DFT results

BaCu2O4 [Pnma] / r2SCAN meta-GGA / ρ_calc 4.97 g/cm³ / energy above the convex hull of competing phases 33 meV atom⁻¹ / cohesive energy 4.44 eV atom⁻¹
Cu2SbAsTe2 [Pmn21] / r2SCAN meta-GGA / ρ_calc 6.04 g/cm³ / energy above the convex hull of competing phases -3 meV atom⁻¹ / cohesive energy 3.03 eV atom⁻¹ / DOS(EF) 0.12 per eV per atom
Be3B7N7Te3 [P1] / r2SCAN meta-GGA / ρ_calc 3.49 g/cm³ / energy above the convex hull of competing phases 39 meV atom⁻¹ / cohesive energy 5.82 eV atom⁻¹
Hf4Nb2Pt6In4SnSb [C2] / r2SCAN meta-GGA / ρ_calc 12.17 g/cm³ / energy above the convex hull of competing phases 26 meV atom⁻¹ / cohesive energy 5.72 eV atom⁻¹ / DOS(EF) 0.39 per eV per atom
Cs2Sc4O7 [P-31m] / r2SCAN+rVV10 / ρ_calc 4.70 g/cm³ / energy above the convex hull of competing phases 60 meV atom⁻¹ / cohesive energy 6.24 eV atom⁻¹
α-SnS [Pnma] / vdW-DF3-opt2 / ρ_calc 5.13 g/cm³ / energy above the convex hull of competing phases -123 meV atom⁻¹; vs experiment: density = 5.197 g/cm³ (herzenbergite, calculated from X-ray cell)
CoPdN [P4/mmm] / r2SCAN meta-GGA / ρ_calc 9.33 g/cm³ / energy above the convex hull of competing phases 240 meV atom⁻¹ / cohesive energy 4.32 eV atom⁻¹ / DOS(EF) 0.67 per eV per atom
CdTe2 [Pa-3] / r2SCAN+rVV10 / ρ_calc 6.62 g/cm³ / energy above the convex hull of competing phases 39 meV atom⁻¹ / cohesive energy 2.42 eV atom⁻¹
MgCd2O3 [Cmc21] / r2SCAN meta-GGA / ρ_calc 5.66 g/cm³ / energy above the convex hull of competing phases 85 meV atom⁻¹ / cohesive energy 3.80 eV atom⁻¹
Nb14Sn3Bi2 [P4mm] / r2SCAN+rVV10 / ρ_calc 8.52 g/cm³ / energy above the convex hull of competing phases 211 meV atom⁻¹ / cohesive energy 5.78 eV atom⁻¹ / DOS(EF) 0.87 per eV per atom
Sc4Ir7As6 [Im-3m] / revTPSS / ρ_calc 12.19 g/cm³ / DOS(EF) 0.35 per eV per atom
Ca5Zn3Ge4O16 [P-1] / r2SCAN meta-GGA / ρ_calc 4.21 g/cm³ / energy above the convex hull of competing phases 18 meV atom⁻¹ / cohesive energy 5.10 eV atom⁻¹
Mn2Co11Pt7 [P-1] / r2SCAN meta-GGA / ρ_calc 13.66 g/cm³ / energy above the convex hull of competing phases 74 meV atom⁻¹ / cohesive energy 5.09 eV atom⁻¹ / DOS(EF) 0.63 per eV per atom
TiVCN [R3m] / r2SCAN meta-GGA / ρ_calc 5.57 g/cm³ / energy above the convex hull of competing phases 89 meV atom⁻¹ / cohesive energy 6.63 eV atom⁻¹ / DOS(EF) 0.43 per eV per atom
Mo2C [Pbcn] / r2SCAN meta-GGA / ρ_calc 9.09 g/cm³ / energy above the convex hull of competing phases -27 meV atom⁻¹ / cohesive energy 6.42 eV atom⁻¹ / DOS(EF) 0.52 per eV per atom; vs experiment: density = 9.18 g/cm³ (orthorhombic, 298 K); Mo2C (β, hexagonal, P63/mmc): cohesive energy = 7.18 eV per atom (atomization energy from thermochemical data at 298 K)
Sc4O4(OH)2S [R-3m] / vdW-DF-cx / ρ_calc 3.59 g/cm³ / energy above the convex hull of competing phases 48 meV atom⁻¹